DFT results

Formula, Symmetry, Case, Theory, Electronic DOS in a window of about ±0.2 eV centered on the Fermi energy [states/eV per atom]
TaZrCu, I4mm, "(100) surface, 7.2 Å film", PBEsol, 1.066